DFT results

DFT-HSE06 run on TaPd (space group P4/nmm), As substituting for Pd, 1 in 16 finished: substitutional energy = 0.70 eV
DFT (LDA) run on AgSnCl3 (space group R-3), (0001) surface, 12.0 Å film finished: conduction band minimum below the vacuum level = 4.15 eV
PBEsol+DMFT run on Li14Cu2O9 (space group P-3, trigonal) finished: max. long-lived d moment (PM state) = 0.927 Bohr magnetons, highest instantaneous on-site magnetic moment of the d electrons = 0.968 Bohr magnetons
DFT-r2SCAN run on La7YCo3 (space group P3, trigonal), neutral O at an interstitial site (O_i), supercell size: 33 atoms, reference: pure elements (remark: doubtful: this method may have relaxed the cell to another structure than the given one) finished: formation energy = -5.72 eV